[r2SCAN] CuF6ScSr in P4mm, tetragonal (remark: the magnetic order is undecided): magnetic moment per atom = 0.04 Bohr magnetons per atom
[r2SCAN+U] Ni2O4Pt in Cmmm, orthorhombic: shear modulus G = 69 GPa, Young modulus = 179 GPa
[r2SCAN+U] O8Ti5 in R3, rhombohedral: volume per atom = 11.2 Å^3/atom
[r2SCAN] CoPd5Te4 in I222: shear modulus G = 30 GPa, Young modulus = 82 GPa
[r2SCAN+rVV10] Pb2Sb in P-3m1, trigonal, ISPIN = 1: volume per atom = 31.9 Å^3/atom
[r2SCAN] Ga2GeMgO6 in R3, rhombohedral: calculated density = 5.73 g/cm3
[r2SCAN+rVV10] ordered HgTe0.75S0.25 in P-43m, cubic: magnetic moment per atom = 0.00 Bohr magnetons per atom
[r2SCAN+rVV10] Pt2Sb3V in P1, triclinic: magnetic moment per atom = 0.01 Bohr magnetons per atom
[r2SCAN] RbCuHfS3 in Cmcm, (130) surface: E_surf = 0.44 J/m2
[r2SCAN+rVV10] AlBiTe2 in P21/m, monoclinic, ISPIN = 1: volume per atom = 36.5 Å^3/atom
[r2SCAN+U] NbO5Ti2 in P4/mmm, tetragonal (remark: the magnetic order is undecided): max. atomic moment = 1.01 Bohr magnetons, magnetisation μ0M = 0.11 T, modulus of the electron spin polarization P(EF) = 100 %
[r2SCAN] B48LiMn3ScSi8 in Pm, monoclinic: max. atomic moment = 3.81 Bohr magnetons, magnetisation μ0M = 0.27 T, modulus of the electron spin polarization P(EF) = 100 %, ferromagnetic stabilization energy relative to the lowest competing magnetic order = 14 meV per magnetic atom
[PBEsol] Be3Mn12Nb8Zn in P2/m, monoclinic: bulk modulus K = 240 GPa
[r2SCAN] CuO5Zr2 in P-1, triclinic: formation energy = -2.96 eV atom⁻¹
[r2SCAN] Gd3Lu5O12 in R-3, rhombohedral: calculated density = 8.77 g/cm3, atomisation energy per atom = 7.19 eV atom⁻¹
[r2SCAN+U] Cu2MgO4 in Fd-3m, cubic: magnetic moment per atom = 0.57 Bohr magnetons per atom
[r2SCAN+DMFT at 600 K with a fixed double counting] C5Mn2V4 in C2/m, monoclinic, double counting: fixed, bands: r2scan, kelvin: 600: share of the density of states projected onto magnetic ions at the poorer gap edge in dynamical mean-field theory (0 if there is no gap or a wide band sets it) = 0.00 %
[PBEsol] C4Re3Ta4 in I4/mmm, tetragonal: bulk modulus K = 349 GPa
[r2SCAN] aluminum monoxycarbide (Al2CO) in I-42d, tetragonal: bulk modulus K = 167 GPa
[r2SCAN] Cr2GeNiO6 in R3, rhombohedral: max. atomic moment = 2.38 Bohr magnetons, magnetisation μ0M = 0.00 T, ferromagnetic stabilization energy relative to the lowest competing magnetic order = -77 meV per magnetic atom
[r2SCAN+U] MoO4Sn in Pmn21, orthorhombic (remark: the magnetic order is undecided): magnetic moment per atom = 0.33 Bohr magnetons per atom
[r2SCAN] Ba2C in Fm-3m: magnetic moment per atom = 0.00 Bohr magnetons per atom
[r2SCAN] CCr2N in C2/m, monoclinic: max. atomic moment = 2.07 Bohr magnetons, magnetisation μ0M = 0.00 T, modulus of the electron spin polarization P(EF) = 0.00 %, ferromagnetic stabilization energy relative to the lowest competing magnetic order = -75.7 meV per magnetic atom
[r2SCAN] YZnON in P3m1: formation energy = -1.91 eV atom⁻¹